Computed values

isolated neutral Ge–Sr atom pair, lowest electronic state found, relative to the separate atoms
functional: scalar-relativistic LDA
remark: not checked against measurements
interaction energy (1.3 Å apart): 42.70 eV
interaction energy (1.4 Å apart): 28.39 eV
interaction energy (1.5 Å apart): 18.84 eV
interaction energy (1.6 Å apart): 12.45 eV
interaction energy (1.8 Å apart): 5.210 eV
interaction energy (2 Å apart): 1.902 eV

amorphous InGaZnO4 cooled from the melt at 270 K/ps, Ga atom (neighbours O at 1.82, 1.83, 1.83 and 1.90 Å; nearest metal Zn at 2.97 Å; 4.44 Å from the defect) at an O vacancy (charge +1; the missing O was bonded to 1 In and 3 Zn; nearest metals In at 1.6 Å, Zn at 1.9 Å, Zn at 2.3 Å, Zn at 2.4 Å and Ga at 3.6 Å)
functional: r2SCAN
remark: not checked against measurements; a learned potential made the glass; this method's Ga and In couplings were 30 to 70% too small in two measured radicals; the isotropic part lacks core polarization; this form is never the stable one in HSE06
isotropic ⁶⁹Ga hyperfine coupling: 66.9 MHz
principal ⁶⁹Ga hyperfine value (smallest in size): 61.9 MHz
principal ⁶⁹Ga hyperfine value (middle in size): 62.1 MHz
principal ⁶⁹Ga hyperfine value (largest in size): 76.7 MHz

the first intermediate in the aqueous cleavage of the Si-Si bond of SiH2(OH)-SiF3 (a cluster model of silicon) by HF, 3 further explicit waters, etchant at 1 mol/L, associative path; at this point: adduct
functional: ωB97M-V/SMD//B3LYP-D4
Si-Si Wiberg bond order (bond to the leaving group): 0.70
intrinsic atomic orbital charge on the central Si: 1.09 e
intrinsic atomic orbital charge on the leaving Si: 1.40 e
Si-F Wiberg bond order (new bond): 0.44

Mn at the Σ19 (116)[1-10] symmetric tilt grain boundary in bcc Mo, substituting for Mo, 1.63 solute atoms per nm²
functional: LDA
remark: the functionals differ on the solute's moment
magnetic moment of the Mn solute: 0.00 μB

amorphous Ga-Zn oxide (Ga:Zn = 5:1), Ga atom (neighbours O at 1.78, 1.84 and 1.85 Å; H at 1.61 Å; nearest metal Ga at 2.80 Å; 1.61 Å from the defect) at an O vacancy holding two H (charge 0; as two H on metals; the missing O was bonded to 3 Ga; nearest metals Ga at 1.6 Å, Ga at 2.0 Å, Ga at 2.1 Å, Ga at 3.5 Å and Ga at 3.5 Å)
functional: LAK ΔSCF on r²SCAN geometries
remark: not checked against measurements; a learned potential made the glass
core-level Ga 2p binding-energy shift (relative to its element's mean in the defect-free film): 0.11 eV

monoclinic hafnium dioxide [P2_1/c], Ru interstitial, net spin 1 μB at charge -1 and 0 μB at charge -2
functional: HSE06
remark: one charge is never the lowest (negative U); the host also self-traps holes; such energies were too low in their lab check
vertical emission energy if radiative (hole capture at charge -2): 3.77 eV
vertical photoionization energy (hole release from charge -1): 5.69 eV

the gas-phase reaction GeH3(vinyl) → GeH3 + vinyl
functional: ωB97M-V//PBE0-D3(BJ) in PySCF
remark: not checked against measurements
bond dissociation enthalpy at 298 K: 359.1 kJ/mol

t-ZrO2 (110) slab in vacuum (P42/nmc, 6 cation layers), indexed on a 3.6 × 3.6 × 5.2 Å cell, with 1 × (O replaced by 2 F) on each face per 26 Å² cell
functional: LDA on r²SCAN+rVV10 geometries
remark: not checked against measurements; it may have no barrier to the lower form; only metastable
surface energy (mean of both faces, relative to the crystal and free HF and H2O at 0 K): 0.42 J/m²
energy relative to the bulk monoclinic (P21/c) phase and free HF and H2O at 0 K: 169.4 meV per cation
energy change from the bare film (per O replaced by 2 F, taking up HF and giving off H2O, negative if favorable): -2.866 eV
magnitude of the difference between its faces' vacuum levels: 0.04 eV

Rh [Fm-3m], free-standing 1.33 nm thick (100) film, 7 atomic layers
functional: r2SCAN
remark: this method missed its lab check on elements' work functions
work function: 5.08 eV

interstitial carbon at the coincidence boundary between NiAl(110) and the Si-terminated (111) surface of 3C-SiC, one solute atom per 1.16 nm², matched at 10:14 surface cells, rotated by 10.9°, SiC strained by 1.4% and -0.6%
functional: r2SCAN
remark: not checked against measurements; an idealized interface, with no sites tried inside the SiC; includes a transfer of charge that parted faces wouldn't have
free-surface segregation energy from an interstitial site in bulk NiAl (negative if bound) (solute on the SiC fracture surface): -2.66 eV

AlN(0001), with NH2 on three in four of the top Al atoms and NH3 on the rest, reaction N-H* + Ru(dmpd)2 → N-Ru(dmpd)* + Hdmpd (Ru(dmpd)2 = bis(2,4-dimethylpentadienyl)ruthenium), 1.00 nm² cell, gas at 10 Pa
functional: transition-state theory on ωB97M-V//r²SCAN+rVV10
remark: r2SCAN+rVV10 missed its lab check on sticking probabilities; a lower path may exist; the polar slab has an unscreened field
Arrhenius activation energy of the reaction from the adsorbed state (250 °C): 2.83 eV
log10 of the rate constant of the reaction from the adsorbed state in s⁻¹ (250 °C): -14.6
log10 of the reverse rate constant in s⁻¹ (250 °C): 9.4
log10 of the reaction probability per collision (250 °C): -24.8

amorphous Si3N4 with 4.3×10¹⁴ cm⁻² NH2 and 4.3×10¹⁴ cm⁻² NH, reaction N-H* + Zr(NMe2)4 → N-Zr(NMe2)3* + HNMe2 (Zr(NMe2)4 = tetrakis(dimethylamido)zirconium), 1.16 nm² cell
functional: ωB97M-V//r²SCAN+rVV10
remark: r2SCAN+rVV10 missed its lab check on barriers; crowded by its periodic images; its edge-sharing tetrahedra may be unusually reactive; one patch of a glass that a learned potential made; the slab has a lower form
activation barrier (from the adsorbed state): 0.31 eV
transition-state energy (relative to the separated reactants): -1.00 eV

hydrogen-covered silicon (001)-2×1 surface with a single subsurface phosphorus atom immediately under the reacting site, reaction GeH4(g) + H* → GeH3* + H2(g) (exchange with a surface group; the molecule's Ge atom gives one of its own H atoms to the leaving group, and takes the surface's) at a surface Si atom, 2.36 nm² cell
functional: r²SCAN+rVV10
remark: the saddle covers only part of the step
Ge-Si distance at the transition state (a bond that the reaction forms): 4.13 Å
Ge-H distance at the transition state (a bond that the reaction forms): 3.01 Å
H-H distance at the transition state (a bond that the reaction forms): 1.27 Å
Ge-H distance at the transition state (a bond that the reaction breaks, shorter of two): 1.56 Å
Ge-H distance at the transition state (a bond that the reaction breaks, longer of two): 1.70 Å
Si-H distance at the transition state (a bond that the reaction breaks): 1.49 Å

amorphous In-Ga-Zn-O (In:Ga:Zn = 1:3:6), Zn atom (bonded to 4 O; 3.03 Å from the defect) at an O vacancy (charge 0; the missing O was bonded to 2 Ga and 1 Zn; nearest metals Ga at 1.3 Å, Ga at 1.3 Å, Zn at 3.0 Å, Zn at 3.0 Å and Zn at 3.5 Å)
functional: HSE06 on r²SCAN geometries
remark: such values missed their lab check; a learned potential made the glass; includes a lasting rearrangement of the glass; the sign means little, as η is near 1
quadrupole coupling C_Q of ⁶⁷Zn: -16.4 MHz

wurtzite ZnO with Si on 2.08% of the cation sites and compensating vacancies on 2.08% of the cation sites, stress-free, one quasi-random Zn46SiO48 cell
functional: HSE06
remark: this method missed its lab check
calculated band gap (counting any defect levels): 2.42 eV

wurtzite AlN co-doped with Mg (25% of cation sites) and Ta (12.5% of cation sites), stress-free, one quasi-random Al30Mg12Ta6N48 cell, uniform polarization reversal through the layered hexagonal structure
functional: r²SCAN+rVV10
remark: not checked against measurements
switching barrier: 70.1 meV per formula unit
energy of the reversed state relative to the start, with the dopants left in place: -0.5 meV per formula unit
spontaneous polarization (half the charge switched along c): 122.3 μC/cm²